Within r2SCAN, the (10-11) surface of AlB2-type ScB2 (P6/mmm) (12.8 Å film) is found to have a density of states within about 0.2 eV of the Fermi level of 0.261 states/eV per atom.
Within PBEsol, a (001)-cut slab of ScVSb (around 13 Å in thickness, indices relative to the ordered structure's axes, outermost Sc exchanged for Y) is found to have a density of states within about 0.2 eV of the Fermi level of 0.860 states/eV per atom, a spin polarisation near the Fermi level of 1.83 % and a largest spin moment on one atom of 0.411 μB.
Within HISS, V2Pd3 (I4/mmm, #139) is found to have a density of states within about 0.2 eV of the Fermi level of 0.540 states/eV per atom.
The (10-10) facet of Ga3Bi (P63/mmc, #194) (5.7 Å thick film) was studied in r2SCAN (remark: doubtful), where its density of states within about 0.2 eV of the Fermi level equals 0.378 states/eV per atom.
The (11-20) facet of Ba4PdCuZn2 (P-6m2, #187) (8.9 Å thick film) was studied in PBEsol (remark: doubtful), where its density of states within about 0.2 eV of the Fermi level equals 0.877 states/eV per atom.
Within rev-vdW-DF2, the (110) surface of Pd4Ag (Immm) (9.0 Å film) is found to have a density of states within about 0.2 eV of the Fermi level of 1.835 states/eV per atom.
Within r2SCAN+SOC, the (11-20) facet of LaGa2Ge2 (P-3m1, #164) (8.8 Å thick film) is found to have a density of states within about 0.2 eV of the Fermi level of 0.529 states/eV per atom.
Within r2SCAN, a (100) film of Fe4Pt2Pd2Ni (about 11 Å thick (on the ordered crystal's own axes), with Co for the outermost Pd) is found to have a density of states within about 0.2 eV of the Fermi level of 0.696 states/eV per atom, a spin polarisation near the Fermi level of -49.89 % and a largest spin moment on one atom of 3.153 μB.
The (1 1 0) facet of L21 ScCu2Ga (10.8 Å thick film) was studied in r2SCAN, where its density of states within about 0.2 eV of the Fermi level equals 0.466 states/eV per atom.
The (11-20) surface of Mn4AlC2As (P-6m2) (4.4 Å film) was studied in PBEsol, where its density of states within about 0.2 eV of the Fermi level equals 0.672 states/eV per atom, its spin polarisation near the Fermi level equals -26.27 % and its largest spin moment on one atom equals 2.335 μB.
The (1 0 1) facet of CuAl2Se4 (I-42m, #121) (9.5 Å thick film) was studied in LDA, where its density of states within about 0.2 eV of the Fermi level equals 0.771 states/eV per atom.
Mo2ReSe6 (Cm, #8) was studied in WC, where its density of states within about 0.2 eV of the Fermi level equals 0.470 states/eV per atom.
Within r2SCAN, a (110)-cut slab of CaYS2 (~11 Å slab cut parallel to {100} of the cubic parent structure, with Sr occupying the outermost Ca sites) is found to have a density of states within about 0.2 eV of the Fermi level of 0.288 states/eV per atom.
The (10-11) facet of MgZr2 (C2/m, #12) (13.7 Å thick film) was studied in PBEsol, where its density of states within about 0.2 eV of the Fermi level equals 0.915 states/eV per atom.
A (100) film of Ag3Sn (about 9 Å thick ({11-20} on the underlying hexagonal axes), with Cu for the outermost Ag) was studied in N12 (remark: doubtful), where its density of states within about 0.2 eV of the Fermi level equals 0.450 states/eV per atom.
BaCo2N2 (I4/mcm, #140) was studied in vdW-DF2, where its density of states within about 0.2 eV of the Fermi level equals 0.206 states/eV per atom.
The (1 0 0) facet of Pt2PdB (Cmcm, #63) (5.1 Å thick film) was studied in PBEsol, where its density of states within about 0.2 eV of the Fermi level equals 0.508 states/eV per atom.
A sheet of Hf2S3Te (C2/m) (4 layers) was studied in rVV10, where its density of states within about 0.2 eV of the Fermi level equals 0.096 states/eV per atom.
Within PBEsol, a (10-10) film of Ag5Al (about 9 Å thick ({11-20} on the underlying hexagonal axes), with Li for the outermost Ag) (remark: doubtful) is found to have a density of states within about 0.2 eV of the Fermi level of 0.335 states/eV per atom.
Within r2SCAN, Ru2CoNiGe4 (Cm, #8) is found to have a density of states within about 0.2 eV of the Fermi level of 0.463 states/eV per atom.
Within PBEsol, the (11-20) facet of NdAgSn (P63mc, #186) (4.7 Å thick film) is found to have a density of states within about 0.2 eV of the Fermi level of 1.794 states/eV per atom, a spin polarisation near the Fermi level of 53.34 % and a largest spin moment on one atom of 3.180 μB.
The (1 1 0) facet of Ti4TaRu5 (P4/mmm, #123) (6.5 Å thick film) was studied in AM05 (remark: doubtful), where its density of states within about 0.2 eV of the Fermi level equals 0.766 states/eV per atom.
Within HSE06, a (100)-cut slab of Zr2PdNi2 (around 10 Å in thickness, indices relative to the ordered structure's axes, outermost Ni exchanged for Fe) is found to have a density of states within about 0.2 eV of the Fermi level of 0.527 states/eV per atom, a spin polarisation near the Fermi level of -5.05 % and a largest spin moment on one atom of 3.181 μB.
The (0 0 1) facet of ZrInSn (Cmcm, #63) (4.2 Å thick film) was studied in HSEsol (remark: doubtful), where its density of states within about 0.2 eV of the Fermi level equals 0.213 states/eV per atom.
The (1 0 0) facet of ordered Hf0.4Zr0.6C (C2/m, #12) (19.0 Å thick film) was studied in PBEsol, where its density of states within about 0.2 eV of the Fermi level equals 0.321 states/eV per atom.
Within PBEsol, the (1 1 0) facet of orthorhombic Co2Si (7.3 Å thick film) is found to have a density of states within about 0.2 eV of the Fermi level of 1.041 states/eV per atom, a spin polarisation near the Fermi level of -39.86 % and a largest spin moment on one atom of 1.061 μB.
The (10-10) facet of Y3CuGa2Al3 (P-62m, #189) (6.0 Å thick film) was studied in r2SCAN+rVV10, where its density of states within about 0.2 eV of the Fermi level equals 0.768 states/eV per atom.
Experiment gives MnSi (P213) an ordered moment of 0.4 μB (cubic B20, for Mn, helimagnetic ordered state). Within PBEsol, B20 MnSi (P213, #198) is found to have a density of states within about 0.2 eV of the Fermi level of 0.686 states/eV per atom, a spin polarisation near the Fermi level of -36.49 % and a largest spin moment on one atom of 0.963 μB.
The (1 1 0) facet of VCr2Mn (F-43m, #216) (8.0 Å thick film) was studied in r2SCAN+rVV10 (remark: doubtful: the run may have ended in a false, metastable or unconverged electronic or spin state), where its density of states within about 0.2 eV of the Fermi level equals 0.677 states/eV per atom, its spin polarisation near the Fermi level equals 14.46 % and its largest spin moment on one atom equals 3.641 μB.
Within r2SCAN+SOC, the (1 1 0) facet of MoPt2Ag (P4/mmm, #123) (5.9 Å thick film) is found to have a density of states within about 0.2 eV of the Fermi level of 0.594 states/eV per atom.
Within HSE06, the (1 1 0) facet of RuPdAs (F-43m, #216) (8.1 Å thick film) is found to have a density of states within about 0.2 eV of the Fermi level of 0.447 states/eV per atom.
Within HISS, the (1 1 0) facet of Fe4ZnGa (C2/m, #12) (10.5 Å thick film) is found to have a density of states within about 0.2 eV of the Fermi level of 0.210 states/eV per atom and a spin polarisation near the Fermi level of 0.13 %.